orthorhombic ZnSb(100) deposited on tetragonal PbTiO3(100) was studied in r²SCAN+rVV10 with HSE06 band edges, where its hole barrier from ZnSb into PbTiO3 equals 0.84 eV.

a PtTeSe/HfSeS heterobilayer was studied in r²SCAN+rVV10, where its binding energy per unit area equals 14.33 meV/Å^2, its interlayer separation equals 3.328 Å and its interface dipole energy equals 0.022 eV.

Mo(110) on top of rock salt-structured LiF(110) was studied in r²SCAN+rVV10 (remark: this method failed a lab check: a work of adhesion's change between two substrates), where its ideal work of separation equals 0.71 J/m², its min(W_sep, 2γ_metal) equals 0.71 J/m² and its θc equals 142 °.

SrZr0.25Hf0.75O3/PbZrO3 on a (001) SrZr0.25Hf0.75O3 substrate was studied in a dielectric-dependent hybrid + spin-orbit coupling, where its hole barrier from SrZr0.25Hf0.75O3 into PbZrO3 equals -1.346 eV, its calculated energy gap of SrZr0.25Hf0.75O3 equals 6.275 eV and its calculated energy gap of PbZrO3 equals 3.538 eV.